Calculated properties

At the B2GP-PLYP-D3(BJ)//ωB97X-D3(BJ) level, the gas-phase dissociative ionization e⁻ + Mg(NHMe)(NEtMe) → Mg(NHMe) + NEtMe⁺ (rearranged) + 2 e⁻ (remark: not checked against measurements) shows a 0 K thermochemical limit for the reaction of 8.11 eV. At the ωB97M-V/SMD//B3LYP-D4 with no outer waters level, the aqueous conversion of [La(H3SiO4)(OH)(H2O)6]⁺ (square antiprismatic, singlet, ligand bound by 1 O, protonated at O ×3) to [La(H3SiO4)(OH)(H2O)4]⁺ (octahedral, singlet, ligand bound by 1 O, protonated at O ×3) (balanced by liquid water; ligand, in any protonation state: silicate) (remark: not checked against measurements) shows a Gibbs energy change under standard-state conditions at 25 °C of 16.9 kJ/mol. At the r²SCAN ΔSCF on HSE06 geometries level, an O atom (bonded to 1 H at 1.02 Å and 1 Si at 1.58 Å with an angle of 109°; bonded to the added H; 1.3 Å into the amorphous SiO2 from the interface at the C face (000-1) of 4H-SiC) at interstitial H (charge -1; 0.5 Å into the amorphous SiO2 from the interface at the C face (000-1) of 4H-SiC) in a stack of SiO2/4H-SiC structure (polar faces) after nitridation (remark: atoms' shifts narrowly missed their lab check; one small model of the interface; its carriers may lie in a trap of the stack's own; the H stays a proton, with its electrons on the stack's own atoms) shows an O 1s core-level shift relative to the same atom in the defect-free structure of -2.04 eV. At the LAK on r²SCAN geometries level, a Zn atom (neighbours O at 1.79, 1.82 and 2.11 Å; nearest metal Zn at 3.02 Å; 2.32 Å from the defect) at an O vacancy (charge +2; the missing O was bonded to 5 Zn; nearest metals Zn at 2.3 Å, Zn at 2.3 Å, Zn at 2.4 Å, Zn at 2.6 Å and Zn at 2.7 Å) in amorphous Ga-Zn mixed oxide with a molar Ga-to-Zn ratio of 1:5 (remark: such values missed their lab check; a learned potential made the glass; includes a lasting rearrangement of the glass) shows a ⁶⁷Zn NMR quadrupolar coupling parameter C_Q of -53.1 MHz and an electric field gradient asymmetry parameter of 0.83. At the r²SCAN+rVV10 level, 4H-SiC(000-1), with one H on each top C atom, after adsorbing 2.0 O per nm² (0.98 nm² cell) (remark: a rebuilt layer, which a real surface needn't reach; on the hexagonally stacked one of this polytype's two terraces) shows a mean net atomic charge (Bader) before modification, surface Si that gains 1 added O neighbors of 2.91 e, a mean net atomic charge (Bader) after modification, surface Si with 1 added O neighbors of 3.00 e, a mean d(Si–C) of intact back bonds, pre-modification, surface Si receiving 1 added O of 1.879 Å and a mean bond distance from surface Si carrying 1 added O to its back-bonded C neighbours, intact bonds, after modification of 1.853 Å. At the RPBE on rescaled r²SCAN geometries level, a freestanding 0.7-nm-thick (100)-oriented thin film of ruthenium silicide (Ru2Si) [#62] (16 atomic planes, Ru termination top and bottom, bulk-truncated d12(Ru–Si) = 0.18 Å, 300 K, I ∥ [001]) (remark: not checked against measurements; functionals differ widely on its moments) shows a width-normalized ballistic conductance of 3.22 G₀/nm, an area-specific ballistic conductance G_bal/A of 0.352 ×10¹⁵ S/m², a ratio of ballistic conductance per cross-sectional area to that of the bulk of 0.660 and a fraction of bulk conductivity at the same constant scattering time of 0.365. At the r²SCAN+rVV10 level, a shorted capacitor of polar (Pca21) Hf0.5Zr0.5O2 (001) between Mo(110) electrodes (8 cation planes thick, ordered alloy, bcc Mo strained to fit the film, abrupt single-domain model, polarization counted from cubic fluorite, polarized from bottom to top, with one added H atom between cation planes 3 and 4 from the bottom, one per 79 Å², neutral cell, planes counted from the interface that the polarization points away from) (remark: not checked against measurements) shows a defect-induced band shift in cation layer 1 with respect to the Fermi level of -0.11 eV, a defect-induced band shift in cation layer 2 with respect to the Fermi level of -0.25 eV, a defect-induced band shift in cation layer 3 with respect to the Fermi level of -0.33 eV, a defect-induced band shift in cation layer 4 with respect to the Fermi level of -0.32 eV, a defect-induced band shift in cation layer 5 with respect to the Fermi level of -0.24 eV and a defect-induced band shift in cation layer 6 with respect to the Fermi level of -0.15 eV. At the CCSD(T)//ωB97X-D3(BJ) level, the gas-phase dissociative electron attachment e⁻ + BMe2(tBu) → BMe(tBu)⁻ + CH3 (remark: not checked against measurements) shows a 0 K thermochemical limit for the reaction of 4.17 eV. At the rev-vdW-DF2//r²SCAN+rVV10 level, the reaction AsH2C(CH3)3(g) + CH3* → AsHC(CH3)3* + CH4(g) (exchange with a surface group; the molecule's H atom bonds to the surface group's C atom, and the rest of the molecule stays on the surface) at a surface In atom on otherwise unpassivated InAs(110) surface (next to an H-covered As atom, in-plane cell area 1.57 nm²) (remark: not checked against measurements) shows an adsorption energy before reaction (negative if bound) of -0.81 eV, a reaction energy with both reactants and products at infinite separation of -1.10 eV, a pre-desorption reaction energy, from separated reactants to adsorbed products of -1.27 eV and a ΔE_des of the gaseous product of 0.16 eV. According to DFT (PBEsol), interfacial W in the Cu(111)/N-TiN(111) coincidence interface (N-terminated TiN) (areal solute density 1/0.66 nm⁻², commensurate 4:3 surface cells, θ = 30°, ε(TiN) = -2.4%, -2.4%) (remark: the same calculation in r2SCAN missed its lab check; an idealized interface, with no sites tried inside the TiN; the two sides sheared, so it depends on the coverage) has a free-surface minus interface segregation energy per solute atom (Rice-Wang, negative = embrittling), with the solute on the Cu fracture surface of 2.04 eV. At the RPBE level, GB diffusion of B in bcc Mo (along the Σ5(210)[001] STGB) (remark: the same calculation in r2SCAN missed its lab check; may depend on the cell's width) shows a ΔE(B_i) relative to the most stable B state there of 0.05 eV. At the DFT (PBEsol) level, the band of the Ru-F stretch of F bonded to Ru and W (mixed with the skeletal bend at W bonded to five F and O; 2 modes per cell) at the reacting site after the step WF6 → WF5* + F* on Ru(0001) with a (2×2) O adlayer at quarter-monolayer coverage in hcp hollows (1.0 nm² supercell) (remark: the product may have lower forms) shows a bond length averaged over the stretching bonds of 2.205 Å. At the ωB97M-V with measured sublimation enthalpies level, the reaction Rh(C2H4)2(acac)(g) + 1/2 CH3OH(g) → Rh(s) + Hacac(g) + 2 C2H4(g) + 1/2 HCHO(g) (Hacac: acetylacetone (enol), acac: acetylacetonate) (remark: this method missed its lab check) shows a reaction enthalpy at 298 K of -0.16 eV. According to HSE06+rVV10 on r²SCAN+rVV10 geometries, one Sc atom on a free-standing octahedral (1T) HfSe2 monolayer missing one Se atom from its upper face (remark: not checked against measurements; may not be converged) has a through-sheet diffusion barrier from above, starting at the landing site of 2.08 eV and an energy barrier for penetration through the sheet from below, measured from the landing site of 2.05 eV. According to ωB97M-V/C-PCM//B3LYP-D4, Si–N bond cleavage in the silicon nitride cluster model Si(NHSiH3)2(NH2)-NHSiH3 by HF with H3PO4 in aqueous solution (3 additional explicit water molecules, 1 M preassociated etchant, associative pathway) (remark: this method missed its lab check) has a Gibbs free energy of the reactant complex relative to the separated reactants at 25 °C of 4.8 kJ/mol, a ΔG‡(TS1) vs. separated reactants (Si–F formation + H transfer, 25 °C) of 42.6 kJ/mol, a Gibbs free energy of the first intermediate (adduct) relative to the separated reactants at 25 °C of -37.3 kJ/mol, a relative Gibbs energy of TS2 (hydrogen transfer, 25 °C, separated reactants as zero) of -28.7 kJ/mol, a ΔG of the second intermediate vs. separated reactants (adduct, 25 °C) of -33.7 kJ/mol and a Gibbs free energy of TS3 (Si-N bond cleavage) relative to the separated reactants at 25 °C of -15.5 kJ/mol. According to DFT (r2SCAN), an Ag substitutional on Ga in CuAu-I ordered InGaAs2 (In and Ga in alternate (001) planes (the real alloy is mostly random), charge -2, atom: In with 4 As at 2.58 to 2.64 Å, 4.2 Å from the defect) has a net Bader charge on In in the ground state of 0.70 e and an In Bader charge variation ΔQ with respect to the perfect lattice of -0.01 e.